Calculated properties

* single O atom inserted into amorphous ZrB2, single structural model, most stable position, neighboring zirconium atoms at 2.10, 2.12, 2.14 and 2.19 Å, no zero-point correction: RPBE on rescaled r²SCAN geometries (remark: not checked against measurements; a learned potential made the glass) solution energy at the most stable site (per atom, from triplet O2 gas) -3.56 eV
* an extra Ar atom in amorphous MoN, in one cell, at the most stable site, with nearby atoms Mo 2.82, Mo 2.86, N 2.92, N 2.96, N 3.10, N 3.21, N 3.23, Mo 3.31, Mo 3.35, Mo 3.39, Mo 3.43 Å away, without zero-point energy: RPBE on rescaled r²SCAN geometries (remark: not checked against measurements; the glass itself settled at a site, which makes this unsure; a most stable site has a host atom moved to another place, and a lower one may have been missed; a learned potential made the glass) solution energy at the most stable site (per atom, from Ar gas) 3.23 eV
* single C atom inserted into amorphous Ta50C25N25, single cell, lowest-energy configuration, local environment Ta (2.21, 2.22, 2.30, 2.30, 2.31, 2.35 Å), no ZPE: r²SCAN (remark: not checked against measurements; a learned potential made the glass) solution energy at the most stable site (per atom, from diamond) -0.54 eV
* an extra N atom in amorphous Al60Ti40, in one cell, at the most stable site, with nearby atoms Al 1.99, Ti 2.03, Ti 2.03, Al 2.05, Ti 2.21, Ti 2.26 Å away, without zero-point energy: PBEsol on rescaled r²SCAN geometries (remark: not checked against measurements; a learned potential made the glass) solution energy at the most stable site (per atom, from N2 gas) -3.09 eV